Simulation summary

At the optB88-vdW level, AsFCl2 in Cm (at 1 GPa) shows a computed minimum direct band gap of 3.400 eV.
At the r2SCAN+rVV10 level, Al3Ga3S6TeSe2 in Cm shows a computed minimum direct band gap of 1.155 eV.
According to HSE06 hybrid DFT, HgIn4As4Se in R3m has a computed minimum direct band gap of 0.277 eV.
At the HISS+SOC level, Cd2HfZrN4 in P2/m shows a computed minimum direct band gap of 3.785 eV, a Hill-averaged shear modulus G_H of 81.29 GPa, an E_VRH of 215.5 GPa, a Voigt-Reuss-Hill Poisson ratio ν_VRH of 0.326, a longitudinal acoustic velocity (polycrystalline average) of 5.878 km s⁻¹ and an isotropic aggregate V_S of 2.989 km s⁻¹.
According to HSE06+D3(BJ), AsS in C2/c (at 1.5 GPa) has a computed minimum direct band gap of 1.992 eV and a harmonic mean of the directional hole effective masses of 0.615 m_e.
According to GW (G₀W₀@PBEsol), C7H6N4S3 in P-1 has a computed minimum direct band gap of 3.837 eV.
According to HSE06+D3(BJ), C16H16N2Se4 in P-1 has a computed minimum direct band gap of 2.098 eV.
According to DFT (PBEsol), Ge6SnSi3C6 in Pm (+1% biaxial strain in the (001) plane) has a computed minimum direct band gap of 0.336 eV.
According to B3LYP, Sr2Mg2SiGe in Pmc2_1 (on the lattice of Ba2Mg2SiGe) has a computed minimum direct band gap of 0.906 eV and a median optical transition energy E_med of 2.926 eV.
According to DD-PBE0, K2LaNb5O15 in P4/mbm (-3.6% biaxial strain in the (001) plane) has a computed minimum direct band gap of 3.763 eV.
At the DFT-LDA level, C3H5N9 in P-1 (-3% biaxial strain in the (001) plane) shows a computed minimum direct band gap of 3.371 eV.
According to HISS, MgCdGe in F-43m (+2.25% uniaxial strain along [111], other dimensions held) (remark: doubtful: the gap is so narrow that the bands may be crossed or inverted) has a computed minimum direct band gap of 0.605 eV.
At the DD-r2SCANH level, SrTlO6I in P312 (-1% uniaxial strain along [1-100]) shows a computed minimum direct band gap of 4.635 eV.
At the WC level, CdZnTe2 in R3m shows a computed minimum direct band gap of 0.706 eV.
At the HSE06+D3 level, Sb2Se2Te in R-3m shows a computed minimum direct band gap of 0.883 eV.
According to M05-2X, Bi4Sb2Se9 in Cm has a computed minimum direct band gap of 2.667 eV.